DFT results

| crystal | case | theory | remark | ΔG of adsorption at 200 °C and a pressure of 10 Pa, harmonic adsorbate model [eV] | ΔG of adsorption at 300 °C and a pressure of 10 Pa, harmonic adsorbate model [eV] | ΔG of adsorption at 400 °C and a pressure of 10 Pa, harmonic adsorbate model [eV] |
|---|---|---|---|---|---|---|
| AlBr2I adsorbed on Al-terminated Al3Ta(110) | - | r2SCAN+rVV10//rev-vdW-DF2 | the same calculation in rev-vdW-DF2 missed its lab check on binding energies | -1.26 | -0.98 | -0.72 |
| cod adsorbed on Rh(111) | cod: 1,5-cyclooctadiene | r2SCAN+rVV10//rev-vdW-DF2 | the same calculation in rev-vdW-DF2 missed its lab check on binding energies; the slab's lower magnetic state isn't used | -1.21 | -0.91 | -0.61 |
| IrF6* on Al/Ir-terminated IrAl(110) | - | r2SCAN+rVV10//rev-vdW-DF2 | the same calculation in rev-vdW-DF2 missed its lab check on binding energies; the surface itself rearranges; some starts fell apart, so it may be short-lived | -3.25 | -2.99 | -2.73 |
| Mo(110) with adsorbed CH3CCH | - | r2SCAN+rVV10//rev-vdW-DF2 | the same calculation in rev-vdW-DF2 missed its lab check on binding energies | -3.05 | -2.78 | -2.51 |
| atomic F adsorbate on the TaSi2(10-12) surface with Si termination | - | optB88-vdW//rev-vdW-DF2 | the same calculation in rev-vdW-DF2 missed its lab check on binding energies | -4.07 | -3.87 | -3.66 |
| SiCl2* on Si/Ti-terminated Ti5Si3(0001) | - | RPBE//rev-vdW-DF2 | the same calculation in rev-vdW-DF2 missed its lab check on binding energies; the program warned about an electronic state; some starts fell apart, so it may be short-lived | -1.21 | -0.94 | -0.67 |
| Al(C2H5)2Cl* on Al/Co-terminated CoAl(110) | - | r2SCAN+rVV10//rev-vdW-DF2 | the same calculation in rev-vdW-DF2 missed its lab check on binding energies; the slab's lower magnetic state isn't used | -0.63 | -0.34 | -0.07 |
| Ir(111) with adsorbed CH3CH2CHCH2 | - | optB88-vdW//rev-vdW-DF2 | the same calculation in rev-vdW-DF2 missed its lab check on binding energies | -0.06 | 0.21 | 0.48 |
| NH3 adspecies on the Si-terminated (011) surface of PtSi (cell axes b < a < c) | - | r2SCAN+rVV10//rev-vdW-DF2 | the same calculation in rev-vdW-DF2 missed its lab check on binding energies | -0.24 | -0.01 | 0.21 |
| Al(dmap)(CH3)2 adsorbed on Ni(111) | dmap: 1-dimethylamino-2-propoxide | r2SCAN+rVV10//rev-vdW-DF2 | the same calculation in rev-vdW-DF2 missed its lab check on binding energies | -0.12 | 0.16 | 0.43 |
| Cu(111) with adsorbed CH2CHI | - | r2SCAN+rVV10//rev-vdW-DF2 | the same calculation in rev-vdW-DF2 missed its lab check on binding energies | 0.41 | 0.65 | 0.89 |
| CH3NH2 adsorbed on Si-terminated hexagonal MoSi2(10-11) | - | RPBE//rev-vdW-DF2 | the same calculation in rev-vdW-DF2 missed its lab check on binding energies | 0.67 | 0.92 | 1.17 |